First-principles data

crystal & case & method & remark & result \\
\hline
amorphous Si3N4 with 4.3 NH2 and 4.3 NH per nm² & reaction N-H* + Hf(NMe2)4 → N-Hf(NMe2)3* + HNMe2 (first ligand exchange), periodic surface cell, 1.16 nm² & transition-state theory on r2SCAN+rVV10 & this method missed its lab check on barriers; a more strongly bound state lies off this path; its edge-sharing tetrahedra may be unusually reactive; one patch of a glass that a learned potential made & log10 k (s⁻¹) for barrier crossing from the adsorbed state, 100 °C 8.4; log10 k (s⁻¹) for barrier crossing from the adsorbed state, 200 °C 9.2; log10 k (s⁻¹) for barrier crossing from the adsorbed state, 300 °C 9.8; log10 k (s⁻¹) for barrier crossing from the adsorbed state, 400 °C 10.2 \\
H-terminated Si(110) except at the reaction site & reaction CH3* + H* → CH4(g) (recombinative desorption) at two bonded surface atoms (Si-CH3 and Ge-H), periodic surface cell, 1.25 nm² & transition-state theory on HSE06-D3(BJ)//r2SCAN+rVV10 with a ωB97M-V cluster correction & r2SCAN+rVV10 missed its lab check on barriers; a higher saddle may lie on the way & decadic logarithm of the kinetic constant for passing over the barrier, k in s⁻¹, at 400 °C -8.1; decadic logarithm of the kinetic constant for passing over the barrier, k in s⁻¹, at 600 °C -3.2; decadic logarithm of the kinetic constant for passing over the barrier, k in s⁻¹, at 800 °C -0.1; decadic logarithm of the kinetic constant for passing over the barrier, k in s⁻¹, at 1000 °C 2.1 \\
H-terminated Si(111) with one H per top-layer Si atom & etch step (*Si)SiF3 + HF(g) + H2O(g) → *SiH + H2O(g) + SiF4(g) (HF breaking the last Si-Si back bond, with H2O as the proton's relay; once the site has reacted with 2 HF), 1.15 nm^2 surface supercell & transition-state theory on HSE06-D3(BJ)//r2SCAN+rVV10 & r2SCAN+rVV10 missed its lab check on barriers; a lower path may exist & log10 k (k in s⁻¹) at 25 °C, starting from the adsorbed state -7.1; log10 k (k in s⁻¹) at 250 °C, starting from the adsorbed state 1.3; log10 k (k in s⁻¹) at 600 °C, starting from the adsorbed state 5.7 \\
α-cristobalite SiO$_{2}$(101) with a single-silanol density of 4.9 nm⁻² & reaction O-H* + GeMe4 → O-GeMe3* + CH4 (first ligand exchange), slab area 1.63 nm² per cell & transition-state theory on r2SCAN+rVV10 & this method missed its lab check on barriers & log10 k for the surface reaction of the adsorbed reactant (k in s⁻¹, 300 °C) -2.0; log10 k for the surface reaction of the adsorbed reactant (k in s⁻¹, 400 °C) 0.0 \\